{"compound": "fcc gallium", "method": "r²SCAN", "total magnetic moment per atom [μB per atom]": 0.00}
{"compound": "SrPdBi", "space_group": "Pnma, no. 62", "method": "r²SCAN", "total magnetic moment per atom [μB per atom]": 0.00}
{"compound": "copper indium selenophosphate", "space_group": "R3, no. 146", "method": "HSE06+D3", "total magnetic moment per atom [μB per atom]": 0.00}
{"compound": "Cu₂SiS₃", "space_group": "Cmc2₁, no. 36", "method": "HSE", "total magnetic moment per atom [μB per atom]": 0.00}
{"compound": "disilicon dinitride oxide", "space_group": "Pbcn, no. 60", "method": "r²SCAN", "total magnetic moment per atom [μB per atom]": 0.00}
{"compound": "T′-phase samarium cuprate", "method": "r²SCAN", "remark": "4f moments left out", "total magnetic moment per atom [μB per atom]": 0.00}
{"compound": "1T-palladium diselenide", "method": "LDA", "total magnetic moment per atom [μB per atom]": 0.00}
{"compound": "Ba2Ca2Rh3H12", "space_group": "Fmmm", "method": "GGA-PBEsol", "total magnetic moment per atom [μB per atom]": 0.00}
{"compound": "LiMoO₃", "space_group": "Pnma, no. 62", "method": "r²SCAN", "remark": "the magnetic order is undecided", "total magnetic moment per atom [μB per atom]": 0.00}
{"compound": "Ta3RhH", "space_group": "Ama2", "method": "r²SCAN+rVV10", "total magnetic moment per atom [μB per atom]": 0.00}
{"compound": "chalcopyrite AIS", "space_group": "I4̄2d, no. 122", "method": "r²SCAN+rVV10", "total magnetic moment per atom [μB per atom]": 0.00}
{"compound": "Nd₈Ti₈O₁₉Se₉", "space_group": "Pm, no. 6", "method": "r²SCAN", "remark": "4f moments left out", "total magnetic moment per atom [μB per atom]": 0.00}
{"compound": "TaSeS", "space_group": "P63mc", "method": "r²SCAN", "remark": "the magnetic order is undecided", "total magnetic moment per atom [μB per atom]": 0.25}
{"compound": "ZnGa₂SiP₄", "space_group": "Pmc2₁, no. 26", "method": "r²SCAN+rVV10", "total magnetic moment per atom [μB per atom]": 0.00}
{"compound": "Li2CoO2F", "space_group": "P-3m1", "method": "r²SCAN+U", "total magnetic moment per atom [μB per atom]": 0.00}
{"compound": "silver tellurite", "space_group": "P2₁/c, no. 14", "method": "r²SCAN+rVV10", "total magnetic moment per atom [μB per atom]": 0.00}
{"compound": "SrLa₂Sn", "space_group": "P4/mmm, no. 123", "method": "r²SCAN", "total magnetic moment per atom [μB per atom]": 0.34}
{"compound": "Ca₂MgAg₃", "space_group": "R3̄m, no. 166", "method": "GGA-PBEsol", "total magnetic moment per atom [μB per atom]": 0.00}
{"compound": "Nb₄NiP", "space_group": "I422, no. 97", "method": "r²SCAN+rVV10", "total magnetic moment per atom [μB per atom]": 0.00}
{"compound": "Tl2Sb2TeSe3", "space_group": "Cm", "method": "r²SCAN", "total magnetic moment per atom [μB per atom]": 0.00}
{"compound": "Ca7Mg5Te4O24", "space_group": "R3", "method": "r²SCAN", "total magnetic moment per atom [μB per atom]": 0.00}
{"compound": "In₅Cr₃O₁₂", "space_group": "I2₁3, no. 199", "method": "r²SCAN+U", "total magnetic moment per atom [μB per atom]": 0.45}
{"compound": "half-Heusler NbCoSb", "method": "r²SCAN", "total magnetic moment per atom [μB per atom]": 0.33}
{"compound": "LaBeC₅", "space_group": "Amm2, no. 38", "method": "r²SCAN", "total magnetic moment per atom [μB per atom]": 0.00}